Task: estimate the RPBE result for Al diffusion along the fcc-Rh (001) Σ5 twist grain boundary (remark: the same calculation in r2SCAN missed its lab check).
Answer: energy difference between substitutional Al and the most stable state of Al there 0.00 eV, energy difference between the substitutional Al–vacancy pair on Rh sites and the most stable state of Al there 1.03 eV and E(Al interstitial or interstitialcy) − E(most stable Al state there) 1.14 eV